Simulation summary

| formula | system | method | remark | initial-state chemical shift of the O 1s binding energy from its mean in the defect-free film [eV] | O 1s binding energy shift without final-state effects, relative to the same atom in the absence of the defect [eV] |
|---|---|---|---|---|---|
| amorphous indium-gallium oxide (1:5 In:Ga) | O atom (bonded to 1 In and 2 Ga; 3.31 Å from the defect) at interstitial H (charge -1; as a hydroxyl; nearest metals Ga at 2.6 Å, Ga at 2.6 Å, Ga at 2.7 Å, Ga at 2.8 Å and Ga at 3.0 Å) | r²SCAN | not checked against measurements; a learned potential made the glass; metals trap two of the electrons, and in HSE06 such forms are almost never as stable as charge +1; includes a lasting rearrangement of the glass; without the cell's charged background, about 0.2 eV higher per unit of positive charge; with the core hole its sign may differ | 0.34 | 0.07 |
| amorphous indium-zinc oxide (1:1 In:Zn) | O atom (bonded to 4 Zn; 3.46 Å from the defect) at interstitial H (charge -1; as a hydroxyl; nearest metals Zn at 2.4 Å, Zn at 2.5 Å, Zn at 2.8 Å, Zn at 2.8 Å and Zn at 2.8 Å) | r²SCAN | not checked against measurements; a learned potential made the glass; it may ionize in a larger cell; metals trap two of the electrons, and in HSE06 such forms are almost never as stable as charge +1; without the cell's charged background, about 0.2 eV higher per unit of positive charge; with the core hole its sign may differ | 0.07 | 0.01 |